TASK predicts that Ga substituting for As near the interface of Al2O3 with the cation-terminated In0.5Ga0.5As(001) surface (7.9 Å in from the Al2O3-covered, cation-terminated bottom (001) surface of In0.5Ga0.5As, interface 2, site coordinated to 2 Ga and 2 In) (remark: one site in one model; one charge is only metastable; not converged with the cell's size; the same calculation in HSE06 missed its lab check) has a thermodynamic charge-state transition energy (+2/+1) from the valence band top of In0.5Ga0.5As of -0.53 eV.